We ran r2SCAN meta-GGA on CaAu2Ga5 [C2/m] and found that its mean Bader basin volume (Ca) is 14.6 Å³, its mean Bader basin volume (Au) is 25.8 Å³ and its mean Bader basin volume (Ga) is 17.5 Å³. When Zn11InGa [C2/m] is calculated with r2SCAN meta-GGA, the resistivity times mean free path along worst axis is 12.8 ×10⁻¹⁶ Ω m². When dibarium diphosphate (Ba2P2O7) [Amm2] is calculated with r2SCAN meta-GGA, the electrons per atom (filled shells, Ba 5p) is 6.0, the band centre from the valence band top (filled shells, Ba 5p) is -10.28 eV, the electrons per atom (filled shells, P 3p) is 1.1, the band centre from the valence band top (filled shells, P 3p) is -4.96 eV, the electrons per atom (filled shells, O 2p) is 5.1 and the band centre from the valence band top (filled shells, O 2p) is -2.53 eV. When Sr2Al [C2/m] is calculated with r2SCAN meta-GGA (remark: metallic, and in good metals electrons carry most of the heat), the bulk over shear modulus is 1.64, the longitudinal sound speed is 3.61 km/s, the transverse sound speed is 2.10 km/s, the mean sound speed is 2.33 km/s, the Debye temperature is 199 K and the minimum lattice thermal conductivity is 0.36 W/(m K).